First-principles data

According to HSE06, an As atom (bonded to 1 As at 2.45 Å, 1 Ga at 2.56 Å and 1 In at 2.65 Å; 1.4 Å from the defect's centre; 1.3 Å into the In0.5Ga0.5As from the interface) at an As dangling bond (backed by one As, one Ga and one In) with added F (charge -1; spin moment 1 μB; 0.2 Å into the In0.5Ga0.5As from the interface) in a stack of Al2O3/As-terminated In0.5Ga0.5As(001) (remark: one small model of the interface; the alloy is an ordered stand-in; the passivant doesn't stay bonded at the defect; the defect has rebonded away from its first site) has an intrinsic-atomic-orbital (IAO) charge of As (ground state) of 0.12 e.